First-principles data

Calculations on the tetragonal W-Pd compound WPd4 (001) surface in I4/m, no. 87 (7.6 Å thick film) with LDA yield a density of states within about 0.2 eV of the Fermi energy of 0.898 states/eV per atom.

With HISS, we obtain for the cubic Mg-Pt-Pd-Al compound MgPtPdAl (110) surface in F-43m, no. 216 (17.4 Å thick film) a density of states within about 0.2 eV of the Fermi energy of 0.306 states/eV per atom.

With r2SCAN, we obtain for BaCaZnIn in F-43m a density of states within about 0.2 eV of the Fermi energy of 0.695 states/eV per atom, a ⟨v_F⟩ of 4.757 10⁵ m/s, a Voigt–Reuss–Hill shear modulus of 16.02 GPa, a Hill-averaged Young's modulus of 40.68 GPa, a C11 of 43.50 GPa and a C12 of 22.37 GPa.

With r²SCAN+rVV10, we obtain for the orthorhombic Sc-Ti-Ni compound ScTiNi (001) surface in Pnma, no. 62 (14.7 Å thick film) a density of states within about 0.2 eV of the Fermi energy of 0.860 states/eV per atom.

Calculations on the tetragonal hafnium tantalum nitride HfTaN (100) surface in P4/nmm, no. 129 (6.5 Å thick film) with r2SCAN yield a density of states within about 0.2 eV of the Fermi energy of 0.644 states/eV per atom.

Calculations on tetragonal nickel hafnium germanide Ni2HfGe2 in I4/mmm, no. 139 with PBEsol yield a density of states within about 0.2 eV of the Fermi energy of 0.574 states/eV per atom, a Voigt–Reuss–Hill shear modulus of 54.41 GPa, a Hill-averaged Young's modulus of 147.4 GPa, a C11 of 208.6 GPa, a C12 of 136.5 GPa and a C13 of 147.0 GPa.

Calculations on the orthorhombic NiSi2P3 (100) surface in Imm2, no. 44 (3.5 Å thick film) with LDA (remark: doubtful) yield a density of states within about 0.2 eV of the Fermi energy of 0.458 states/eV per atom.

Calculations on rhombohedral Au-Sn compound Au2Sn3 in R-3c, no. 167 with r2SCAN yield a density of states within about 0.2 eV of the Fermi energy of 0.402 states/eV per atom.

Calculations on the tetragonal Nb-Ir compound NbIr (101) surface in P4/mmm, no. 123 (9.1 Å thick film) with HISS (remark: doubtful: the cells may differ in a second way, such as a distortion that only some of them made, so their differences needn't come from the stated change) yield a density of states within about 0.2 eV of the Fermi energy of 0.647 states/eV per atom.

With PBEsol, we obtain for the ζ′-Au5Sn (10-10) surface (7.4 Å thick film) a density of states within about 0.2 eV of the Fermi energy of 0.414 states/eV per atom.

Calculations on hexagonal TaWCN in P-6m2, no. 187 with MGGAC yield a density of states within about 0.2 eV of the Fermi energy of 0.139 states/eV per atom.

With GAM, we obtain for Au4Cu5Zn in C2/m a density of states within about 0.2 eV of the Fermi energy of 0.270 states/eV per atom.